CuAl₂ intermetallic [I4/mcm], isolated 1.12 nm thick (101) slab, 18-atomic-layer slab, both surfaces Al-terminated, unrelaxed spacing of 0.34 Å to the subsurface Cu layer, ordered Cl adlayer (4.3 atoms/nm²) on the top surface, T = 300 K, transport along [010] | RPBE on rescaled r2SCAN geometries (remark: not checked against measurements; for the clean film: partly reconstructed from the ideal cut) | ratio to the clean film's ballistic conductance (along the same crystal direction): 0.791
Co [P6₃/mmc], isolated 1.19 nm thick (0001) slab, 6 atomic planes, ordered array of 9.6 Cl adatoms per nm² on the upper surface, at 300 K, current flow in the [1-100] direction | r2SCAN on rescaled PBEsol geometries (remark: not checked against measurements; the adsorbed atoms are so close that they probably repel and overlap; for the clean film: a lower magnetic state may have been missed) | ratio to the clean film's ballistic conductance (along the same crystal direction): 1.05